Ga20Ge35Sb15Te30 glass by r²SCAN with HSE06's shift (remark: a learned potential made the glass) => refractive index (1550 nm) 4.564